Computed values

Compound, Space group, Case, Functional, Result
orthorhombic Sc3S4, No. 65, -, LDA, energy of formation -2.2 eV per atom
Mg3YZn3, P63/m, -, r2SCAN+D3(BJ)-ATM, energy of formation -0.2 eV per atom
orthorhombic Hf2TiSiGe, No. 26, -, optB88-vdW, energy of formation -0.7 eV per atom
trigonal BaAlSnH, No. 156, -, MACE-MPA-0 (machine-learned potential), volume 24 Å³ per atom
RbHgF2Br, P21/m, "(110) surface, 7.8 Å film", HSE, electron affinity 3.6 eV
orthorhombic IrGe4, No. 68, "(001) facet, 11.4 Å film", vdW-DF3-opt1, density of states within about 0.2 eV of the Fermi level 0.451 states/eV per atom
γ′-TaCo3, -, "W_{Ta} center, 25% W", r²SCAN, density of states within about 0.4 eV of the Fermi level 0.775 states/eV per atom
Ta2WMoP4, P-6m2, "Zr substituting for Ta, 1 in 8", r²SCAN, density of states within about 0.4 eV of the Fermi level 0.392 states/eV per atom
monoclinic Lu2GeSiO7, No. 8, "neutral V_{O} center (site 1 of 5), 33-atom cell, from the pure elements", HSE, defect formation energy 4.2 eV
hexagonal Sc2Al, No. 194, "Ga_{Al} center, 1 in 12", SCAN, density of states within about 0.4 eV of the Fermi level 1.036 states/eV per atom
Mn2Ge, P63/mmc, "Fe substituting for Ge, 1 in 12", r2SCAN+rVV10, density of states within about 0.4 eV of the Fermi level 0.572 states/eV per atom; spin polarisation near the Fermi level -21.82 %; net spin moment of the cell 80.91 μB; largest spin moment on one atom 3.551 μB
LiF2H, R-3m, "neutral H vacancy, 32-atom cell, from the pure elements", GGA-PBEsol, defect formation energy 4.2 eV